Simulation summary

According to r²SCAN ΔSCF, an O atom (bonded to 1 Al at 1.87 Å and 3 Hf at 2.18 to 2.21 Å; bonded to the added Al; 4.4 Å into the monoclinic HfO2(010) from the electrode's outer plane) at Al on Hf's site (3.4 Å into the monoclinic HfO2(010) from the electrode's outer plane) in a stack of metal-insulator-metal stack of monoclinic (010) HfO2 with (001) TiN electrodes and an additional oxygen dose of 7.5 × 10¹⁴ atoms/cm² (remark: atoms' shifts narrowly missed their lab check; one small model of the interface; the shift's zero is unsure by a few tenths of an eV) has a core-level O 1s binding-energy shift (relative to the mean line 3 to 5.5 Å from the metal in the monoclinic HfO2(010) without the defect) of 0.44 eV.
At the HSE06 ΔSCF level, an O atom (bonded to 2 Al at 1.87 to 1.89 Å and 2 Hf at 2.19 Å; 0.3 Å into the amorphous HfO2 from the interface) in a stack of a-HfO2 on a-Al2O3 (remark: atoms' shifts narrowly missed their lab check; one small model of the interface) shows a core-level O 1s binding-energy shift (relative to the mean line inside the amorphous HfO2) of 0.63 eV.